Calculated properties

Formula & Case & Functional & Remark & Defect-induced ΔE$_{B}$(Ga 2p) (initial state, averaged over 2 atoms 1.8 Å from the defect center) [eV] & Initial-state contribution to the defect-induced Ga 2p binding-energy shift of an atom 1.9 Å from the defect's center [eV] & Defect-induced initial-state N 1s binding-energy shift for one atom 2.3 Å from the defect center (lower-valued of 2 site types at that distance) [eV] & Defect-induced ΔE$_{B}$(N 1s) (initial state, one atom 2.3 Å from the defect center, higher of 2 distinct values there) [eV] & Initial-state N 1s binding-energy shift caused by the defect (mean over 2 atoms 2.4 Å from the defect's centre, the 3rd highest in value of 3 sorts there) [eV] & Initial-state N 1s BE shift due to the defect for the atom with the 2nd highest of 3 distinct values 2.4 Å from its center [eV] \\
\hline
SiO$_{2}$ on the polar planes of GaN & interstitial H (charge -1; 4.6 Å into the GaN from the interface at the N face (000-1) of GaN; nearest its centre are H at 0.0 Å, Ga at 1.8 Å and Ga at 1.8 Å) in a stack & PBEsol on HSE06 geometries & atoms' shifts narrowly missed their lab check; one small model of the interface & -0.67 & -0.62 & -0.58 & -0.50 & -0.75 & -0.71 \\